crystal  symmetry  case  theory  remark  result
TaF5 adsorbed on Si(111), with one H on each top Si atom  -  coverage 0.87 per nm², intact  r2SCAN+rVV10  -  substrate deformation energy E_def,sub 0.05 eV; adsorbate deformation energy 0.19 eV; E_int between the deformed adsorbate and surface -0.70 eV; nonlocal dispersion contribution to the adsorption energy -0.23 eV; change in zero-point energy upon adsorption 0.01 eV; highest-frequency harmonic mode of the adsorbate 716 1/cm
H-doped Σ7 (321)[-111] symmetric tilt grain boundary of fcc Rh  -  with 1.23 solute atoms per square nanometre  PBEsol  the same calculation in r2SCAN missed its lab check  E_seg at the most stable site (reference: most stable site in bulk Rh, negative = bound) -0.26 eV
an adlayer of CO on Mo/N-terminated β-Mo2N(001)  -  1.08 nm² cell  rev-vdW-DF2  the surface itself rearranges; at best metastable in rev-vdW-DF2  electron work function at a surface coverage of 14.8 nm⁻² 5.98 eV; Bader net charge per adsorbed species (mean) at 14.8/nm² -0.48 e
InGaZnO4 in the amorphous state  -  Ga atom (bonded to 5 O at 1.84 to 2.08 Å), undefected host, quenched structure no. 6  r²SCAN  such values missed their lab check; a learned potential made the glass  gallium-71 quadrupolar coupling C_Q 13.8 MHz; EFG tensor asymmetry 0.51
intermetallic Re2Al  #139  off-center C on the Al site  r2SCAN + defect scattering theory  not checked against measurements; spin-orbit coupling would change it  Δρ_0,avg/c in the dilute limit 16.8 μΩ cm per at.%; dilute-limit defect resistivity per at.% for current along a 10.0 μΩ cm per at.%; out-of-plane (c-axis) residual resistivity per at.%, dilute limit 30.4 μΩ cm per at.%
Ag  Fm-3m  r2SCAN structure  LAK  -  ballistic conductance per unit area across the (001) plane 0.855 ×10¹⁵ S/m²; ballistic conductance per unit area across the (110) plane 0.907 ×10¹⁵ S/m²; ballistic conductance per unit area across the (111) plane 0.868 ×10¹⁵ S/m²
gaseous MoO2Cl2(SMe2)  -  name: dichloro(dimethyl sulfide)dioxomolybdenum  r2SCAN-D4//ωB97X-D3(BJ)  not checked against measurements  ionization energy without geometry relaxation 9.67 eV; first adiabatic ionization energy (cation relaxes to a rearranged structure) 8.54 eV; vertical electron affinity (VEA) 1.48 eV; electron affinity (adiabatic) 2.10 eV; vertical detachment energy of the anion 2.32 eV
SiMe3(OMe) adsorbed on bare Mo(110)  -  non-dissociative adsorption, θ = 0.89 nm⁻²  r2SCAN+rVV10  -  sum of the net atomic Bader charges over the adsorbate -0.11 e; adsorption-induced work function change -1.30 eV
wurtzite Al0.67Sc0.33N with In on 8.33% of the cation sites  -  stress-free, one quasi-random Al28Sc16In4N48 cell  PBEsol  -  longitudinal bulk acoustic wave velocity along the c axis, open circuit 7.97 km s⁻¹
oxygen adatom on silicon-precovered ruthenium (0001) (15.7 × 10¹⁴ Si atoms/cm²)  -  1.02 nm² surface supercell  r2SCAN+rVV10//rev-vdW-DF2  the same calculation in rev-vdW-DF2 missed its lab check on clean surfaces; the layer is metastable  formation energy relative to H2O(g) and H2(g) -0.81 eV; weakening of adsorption relative to the clean surface (positive if weaker) -0.09 eV
β-Si3N4(0001) with 6.0 NH2 and 6.0 NH per nm²  -  adsorbed product of the step N-H* + WCl5 → N-WCl4* + HCl, coverage 0.67 per nm²  r2SCAN on r2SCAN+rVV10 geometries  the product may have lower forms  E_vac(with adsorbate) − E_vac(without adsorbate) 1.98 eV
gaseous W(SiClF2)Cl4  -  -  ωB97M-V//ωB97X-D3(BJ)  -  ground-state multiplicity 2
gas-phase dissociative ionization e⁻ + TiEtCl → TiCl + C2H5⁺ + 2 e⁻  -  -  B2GP-PLYP-D3(BJ)//ωB97X-D3(BJ)  not checked against measurements  thermochemical onset at 0 K 10.62 eV
the aqueous cleavage of the Ga-As bond of Ga(OH)2(H2O)-AsH2 (a cluster model of GaAs) by HF  -  3 further explicit waters, etchant at 1 mol/L, a path on which the metal first binds the new group  DLPNO-CCSD(T)/CBS//B3LYP-D4 plus ωB97M-V/SMD solvation  this method missed its lab check; the change with temperature is unreliable; the metal has fewer neighbors than in many solids, so may react far more easily than its film; the metal may hold too few waters; ωB97M-V's barriers on metals are below measured ones  log10(k_Eyring/s⁻¹) per bond at 80 °C with 1 mol/L etchant -0.1
aqueous reaction in which water splits the Si-O bond of the Zr-silicate cluster Si(OH)3-OZr(OH)3  -  microsolvated by 3 additional waters, in pure water, associative channel  ωB97M-V/SMD//B3LYP-D4  this method missed its lab check; includes the metal's uptake of water; the metal may hold too few waters; forms with a further bridge, which can be much lower, were left out  electronic energy of the pre-reaction complex with respect to the separated reactants -109.6 kJ mol⁻¹; ΔE_el(separated reactants → TS1, Si–O formation + H transfer) -37.2 kJ mol⁻¹; E_el(adduct intermediate) − E_el(separated reactants) -71.3 kJ mol⁻¹; ΔE_elec of the Si–O bond-breaking transition state TS2 vs. separated reactants -58.5 kJ mol⁻¹; product complex (PC) electronic energy relative to infinitely separated reactants -80.8 kJ mol⁻¹
Si0.5Ge0.5(100)-(2×1), with one H on each dimer atom  -  surface Si atom (bonded to Si and Ge, and to 2 O of the adsorbate; 0.1 Å above the adsorbate-free surface's top heavy atom) beside reacted H2O2 (split into 2 × OH (on Si)), coverage 0.82 per nm²  r2SCAN+rVV10  one random arrangement of the alloy; other products may be lower  silicon–silicon bond length 2.36 angstrom; Si-Ge bond distance 2.40 angstrom; shortest Si(surface)–O(adsorbate) bond length 1.64 angstrom; max. Si-O bond length (substrate-adsorbate) 1.65 angstrom